Calculated properties

compound  space group  experiment  method  remark  result
In3AlSb4  P-43m, No. 215  -  r2SCAN and r2SCAN+rVV10  -  ion-clamped dielectric constant 13.3; lattice contribution to the static dielectric constant 1.88; refractive index 3.65; birefringence δ 0.000; normal-incidence reflectance below the band gap 0.325; electronic polarizability αe 51.0 Å³ per formula unit
double perovskite Ba2YbTaO6  -  -  HSE06  -  ion-clamped dielectric constant 4.11; refractive index 2.03; birefringence δ 0.000; normal-incidence reflectance below the band gap 0.115; electronic polarizability αe 18.0 Å³ per formula unit
spinel Lu2CdSe4  -  -  HSE06  -  ion-clamped dielectric constant 6.19; refractive index 2.49; birefringence δ 0.000; normal-incidence reflectance below the band gap 0.182; electronic polarizability αe 28.8 Å³ per formula unit
warwickite-type MgGaO(BO3)  -  -  HSE06  -  ion-clamped dielectric constant 3.07; refractive index 1.75; birefringence δ 0.040; normal-incidence reflectance below the band gap 0.075; electronic polarizability αe 6.40 Å³ per formula unit
BaTa2O3(AsO4)2  R-3m  -  HSE06  -  ion-clamped dielectric constant 3.39; refractive index 1.84; birefringence δ 0.067; normal-incidence reflectance below the band gap 0.088; electronic polarizability αe 26.3 Å³ per formula unit
BaY6Si3B6O24F2  P3m1  -  r2SCAN  -  ion-clamped dielectric constant 3.19; lattice contribution to the static dielectric constant 7.12; refractive index 1.79; birefringence δ 0.036; normal-incidence reflectance below the band gap 0.080; electronic polarizability αe 46.3 Å³ per formula unit
lutetium chromite  Pnma, No. 62  -  r2SCAN+U and HSE06  -  ion-clamped dielectric constant 4.61; lattice contribution to the static dielectric constant 11.0; refractive index 2.15; birefringence δ 0.040; normal-incidence reflectance below the band gap 0.133; electronic polarizability αe 6.94 Å³ per formula unit
CuIn3Sb2Te2  P-4m2  -  HSE06  -  ion-clamped dielectric constant 11.8; refractive index 3.43; birefringence δ 0.003; normal-incidence reflectance below the band gap 0.301; electronic polarizability αe 48.2 Å³ per formula unit
monoclinic barium magnesium disilicate  -  -  HSE06  -  ion-clamped dielectric constant 2.78; refractive index 1.67; birefringence δ 0.023; normal-incidence reflectance below the band gap 0.063; electronic polarizability αe 15.9 Å³ per formula unit
CrSnS3  R-3, No. 148  -  r2SCAN+rVV10 and HSE06  -  ion-clamped dielectric constant 8.48; lattice contribution to the static dielectric constant 6.94; refractive index 2.91; birefringence δ 0.385; normal-incidence reflectance below the band gap 0.239; electronic polarizability αe 17.8 Å³ per formula unit
Ba7Ca2Mn5O20  R-3m  -  HSE06  -  ion-clamped dielectric constant 4.06; refractive index 2.01; birefringence δ 0.111; normal-incidence reflectance below the band gap 0.113; electronic polarizability αe 60.6 Å³ per formula unit
barium pyrovanadate  C2/m, No. 12  -  r2SCAN  -  ion-clamped dielectric constant 3.30; lattice contribution to the static dielectric constant 6.20; refractive index 1.82; birefringence δ 0.040; normal-incidence reflectance below the band gap 0.084; electronic polarizability αe 20.9 Å³ per formula unit
KZnP  P63/mmc, No. 194  -  r2SCAN  -  ion-clamped dielectric constant 6.86; lattice contribution to the static dielectric constant 3.48; refractive index 2.62; birefringence δ 0.850; normal-incidence reflectance below the band gap 0.200; electronic polarizability αe 11.4 Å³ per formula unit
Cr4Zr3NbF24  Pm, No. 6  -  r2SCAN+U and PBEsol+U  has imaginary modes  ion-clamped dielectric constant 2.35; refractive index 1.53; birefringence δ 0.009; normal-incidence reflectance below the band gap 0.044; electronic polarizability αe 40.5 Å³ per formula unit; highest polar longitudinal optical phonon frequency 647 cm⁻¹
Bi4SiSe7  P-3m1  -  r2SCAN and r2SCAN+rVV10  has imaginary modes  ion-clamped dielectric constant 18.8; refractive index 4.33; birefringence δ 1.012; normal-incidence reflectance below the band gap 0.390; electronic polarizability αe 67.5 Å³ per formula unit; highest polar longitudinal optical phonon frequency 248 cm⁻¹
zinc tetracyanonickelate  P42/mcm, No. 132  -  HSE06  -  ion-clamped dielectric constant 2.51; refractive index 1.58; birefringence δ 0.120; normal-incidence reflectance below the band gap 0.051; electronic polarizability αe 14.2 Å³ per formula unit
C6H6CeNO8S  P-1, No. 2  -  HSE06  -  ion-clamped dielectric constant 2.86; refractive index 1.69; birefringence δ 0.267; normal-incidence reflectance below the band gap 0.066; electronic polarizability αe 21.9 Å³ per formula unit
Ca5Ge2N6  C2/c  -  r2SCAN  -  ion-clamped dielectric constant 5.12; lattice contribution to the static dielectric constant 15.5; refractive index 2.26; birefringence δ 0.030; normal-incidence reflectance below the band gap 0.150; electronic polarizability αe 27.0 Å³ per formula unit
Sr2NiTeO6  Fm-3m, No. 225  -  HSE06  -  ion-clamped dielectric constant 3.78; refractive index 1.94; birefringence δ 0.000; normal-incidence reflectance below the band gap 0.103; electronic polarizability αe 14.2 Å³ per formula unit
DyZnPO  R-3m  -  HSE06  -  ion-clamped dielectric constant 7.20; refractive index 2.68; birefringence δ 0.129; normal-incidence reflectance below the band gap 0.209; electronic polarizability αe 10.5 Å³ per formula unit
Na2Ba2UO2S4  P-1  -  HSE06  -  ion-clamped dielectric constant 4.41; refractive index 2.10; birefringence δ 0.256; normal-incidence reflectance below the band gap 0.126; electronic polarizability αe 32.7 Å³ per formula unit
GdCuOSe  P4/nmm  -  HSE06  -  ion-clamped dielectric constant 6.59; refractive index 2.57; birefringence δ 0.172; normal-incidence reflectance below the band gap 0.193; electronic polarizability αe 10.4 Å³ per formula unit
KBPO4F  Cc, No. 9  -  HSE06  -  ion-clamped dielectric constant 2.21; refractive index 1.49; birefringence δ 0.029; normal-incidence reflectance below the band gap 0.038; electronic polarizability αe 7.06 Å³ per formula unit
ferroelectric LiTaO3  R3c  electronic permittivity 4.73 (single crystal, at 500 nm, in the basal plane, square of index near 500 nm, not long-wavelength limit), refractive index 2.18, size of the birefringence 0.006 (single crystal, at 589 nm)  r2SCAN  -  ion-clamped dielectric constant 4.63; lattice contribution to the static dielectric constant 32.8; refractive index 2.15; birefringence δ 0.009; normal-incidence reflectance below the band gap 0.133; electronic polarizability αe 6.87 Å³ per formula unit
MnC6O2N6H8  C2/m, No. 12  -  r2SCAN+rVV10 and HSE06  has imaginary modes  ion-clamped dielectric constant 2.53; refractive index 1.59; birefringence δ 0.320; normal-incidence reflectance below the band gap 0.052; electronic polarizability αe 20.3 Å³ per formula unit; highest polar longitudinal optical phonon frequency 3434 cm⁻¹
CrSiS3  R-3, No. 148  -  r2SCAN+rVV10 and HSE06  -  ion-clamped dielectric constant 6.86; lattice contribution to the static dielectric constant 1.83; refractive index 2.62; birefringence δ 0.637; normal-incidence reflectance below the band gap 0.200; electronic polarizability αe 14.9 Å³ per formula unit
CsGeTaS5  P-1, No. 2  -  HSE06  -  ion-clamped dielectric constant 5.92; refractive index 2.43; birefringence δ 0.839; normal-incidence reflectance below the band gap 0.174; electronic polarizability αe 30.7 Å³ per formula unit
Mg3(AsO4)2  P21/c  -  r2SCAN  -  ion-clamped dielectric constant 2.62; lattice contribution to the static dielectric constant 2.98; refractive index 1.62; birefringence δ 0.040; normal-incidence reflectance below the band gap 0.056; electronic polarizability αe 14.4 Å³ per formula unit
BaAsS3  P21/c  -  HSE06  -  ion-clamped dielectric constant 4.73; refractive index 2.17; birefringence δ 0.043; normal-incidence reflectance below the band gap 0.137; electronic polarizability αe 18.0 Å³ per formula unit
HfTeSe4  C2/m, No. 12  -  r2SCAN and r2SCAN+rVV10  -  ion-clamped dielectric constant 13.9; lattice contribution to the static dielectric constant 42.3; refractive index 3.73; birefringence δ 1.582; normal-incidence reflectance below the band gap 0.333; electronic polarizability αe 31.1 Å³ per formula unit
BaSrAg2P2  P-3m1, No. 164  -  r2SCAN and r2SCAN+rVV10  -  ion-clamped dielectric constant 10.9; lattice contribution to the static dielectric constant 10.4; refractive index 3.30; birefringence δ 0.646; normal-incidence reflectance below the band gap 0.286; electronic polarizability αe 26.7 Å³ per formula unit
Sr2CoTeO6  P21/c, No. 14  -  HSE06  -  ion-clamped dielectric constant 3.78; refractive index 1.95; birefringence δ 0.007; normal-incidence reflectance below the band gap 0.103; electronic polarizability αe 14.5 Å³ per formula unit